DFT results

HISS predicts that Ge dangling-bond defect of the Ge_2O≡Ge type near the interface of Al2O3 on Ge(001) (0.9 Å into the Ge from interface 1, the upper (001) face of Ge against Al2O3, total charge +1, reaction: Ge-H + H in a bond of the channel → bare Ge + H2) (remark: one path at one site in one model; the bonds that change differ from those named; not checked against measurements) has an E_rel of the initial state (ref. neutral DB alone, H2(g) and one hole at the Ge VB edge) of 0.43 eV and an energy at the top of the reaction barrier, taking an isolated uncharged dangling bond plus free H2 plus a hole at the germanium valence-band top as zero of 1.50 eV. HSE06 gives Ge dangling-bond defect of the Ge_2O≡Ge type near the interface of HfO2 on Ge(001) (0.4 Å into the Ge from interface 2, the lower (001) face of Ge against HfO2, total charge +1, reaction: Ge-H + H on an anion → bare Ge + H2) (remark: one path at one site in one model; the bonds that change differ from those named; may include a change elsewhere in the stack; not checked against measurements) an E_rel of the initial state (ref. neutral DB alone, H2(g) and one hole at the Ge VB edge) of -2.16 eV and an energy at the top of the reaction barrier, taking an isolated uncharged dangling bond plus free H2 plus a hole at the germanium valence-band top as zero of 0.15 eV.